DFT results

Mo₂TiSi₂C₅ (P3m1), point defect Ga_Si (site 1 of 2), 1 out of 8 | r2SCAN+D3(BJ)-ATM | density of states N(E) averaged over approximately EF ± 0.4 eV 0.458 states/eV per atom
ferric oxide (R-3c), point defect F_O, 4.17% F-doped | r²SCAN | density of states N(E) averaged over approximately EF ± 0.4 eV 0.286 states/eV per atom | spin polarization around the Fermi energy -92.27 % | max. atomic spin moment ms 4.059 Bohr magnetons
Sn₂Ir (Fm-3m) | HSE03 | density of states N(E) averaged over approximately EF ± 0.4 eV 0.374 states/eV per atom
Pd₂PtBa₄ (I-42d), point defect V_Pt[0], 28-site supercell | r²SCAN | density of states N(E) averaged over approximately EF ± 0.4 eV 0.569 states/eV per atom
ordered LaAl₀.₅Ga₀.₅ (Cmcm) | DFT-LDA | density of states N(E) averaged over approximately EF ± 0.4 eV 0.654 states/eV per atom
Ta₃B₂ (P4/mbm), point defect Te_B, 1 out of 12 | GGA-PBEsol | density of states N(E) averaged over approximately EF ± 0.4 eV 0.267 states/eV per atom
Ga₂Co₃Fe (P-3m1), point defect Mn_Fe, 25% Mn-doped | r²SCAN | density of states N(E) averaged over approximately EF ± 0.4 eV 0.483 states/eV per atom | spin polarization around the Fermi energy -1.18 % | total magnetic moment per cell 21.64 Bohr magnetons | max. atomic spin moment ms 3.031 Bohr magnetons
Bi₂SnAu (P4/nmm), point defect Sb_Bi (5-fold site), 1 out of 16 | GGA-PBEsol | density of states N(E) averaged over approximately EF ± 0.4 eV 0.544 states/eV per atom